Computed values

## La2SbO2 (space group I4/mmm)
BEEF-vdW results
average DOS within approximately ±0.2 eV of the Fermi level: 0.185 states/eV per atom

## VIrCoNi (space group Pmmm)
LDA (VWN) results
average DOS within approximately ±0.2 eV of the Fermi level: 0.720 states/eV per atom
average Fermi velocity: 2.730 10⁵ m/s
degree of spin polarisation around EF: -20.71 %
highest spin magnetic moment among all atomic sites: 0.629 μ_B

## Pt4CuAl3 (space group P2/m)
DFT (PBEsol) results
average DOS within approximately ±0.2 eV of the Fermi level: 0.314 states/eV per atom
shear modulus (VRH average): 70.59 GPa
aggregate Young's modulus Y (VRH): 190.2 GPa
Poisson's ratio from the Hill-averaged bulk and shear moduli: 0.348
longitudinal wave velocity of the polycrystalline aggregate: 4.693 km/s
vt (polycrystal): 2.268 km/s

## HfZr (space group P-6m2), +3% biaxial strain in the (0001) plane
DFT-LDA results
average DOS within approximately ±0.2 eV of the Fermi level: 0.977 states/eV per atom
average Fermi velocity: 2.938 10⁵ m/s
total energy per atom referenced to zero strain: 20.49 meV/atom
half-trace of the in-plane stress tensor (compression negative): 5.126 GPa

## Fe4Ni3Pt2 (space group Imm2)
DFT (PBEsol) results
average DOS within approximately ±0.2 eV of the Fermi level: 1.000 states/eV per atom
degree of spin polarisation around EF: -60.48 %
highest spin magnetic moment among all atomic sites: 2.771 μ_B

## MgSiB4 (space group P6/mmm), in the unit cell of MgAlB4
HSE06 hybrid DFT results
average DOS within approximately ±0.2 eV of the Fermi level: 0.118 states/eV per atom

## L12 TaCo3 (space group Pm-3m), -3% uniaxial strain along [111]
r2SCAN meta-GGA results
average DOS within approximately ±0.2 eV of the Fermi level: 0.711 states/eV per atom
average Fermi velocity: 2.980 10⁵ m/s
σ (uniaxial, tension positive): -14.69 GPa

## bismuth-IV
TM results
average DOS within approximately ±0.2 eV of the Fermi level: 0.557 states/eV per atom

## Co2PtPd (space group P4/mmm), +1% uniaxial strain along [001], other dimensions held
HSE06 hybrid DFT results
average DOS within approximately ±0.2 eV of the Fermi level: 0.457 states/eV per atom
degree of spin polarisation around EF: -53.58 %
highest spin magnetic moment among all atomic sites: 2.381 μ_B

## Ba2SrRuO6 (space group I4/m)
DFT (PBEsol) results
average DOS within approximately ±0.2 eV of the Fermi level: 0.542 states/eV per atom
degree of spin polarisation around EF: 89.53 %
highest spin magnetic moment among all atomic sites: 1.237 μ_B

## MnAu5 (space group Cmmm)
r2SCAN meta-GGA results
average DOS within approximately ±0.2 eV of the Fermi level: 0.331 states/eV per atom
degree of spin polarisation around EF: -19.15 %
highest spin magnetic moment among all atomic sites: 4.251 μ_B

## La6Al2O (space group Fm-3m)
r2SCAN meta-GGA results
average DOS within approximately ±0.2 eV of the Fermi level: 0.846 states/eV per atom
shear modulus (VRH average): 27.11 GPa
aggregate Young's modulus Y (VRH): 66.70 GPa
C11: 79.60 GPa
C12: 22.02 GPa
C44: 26.04 GPa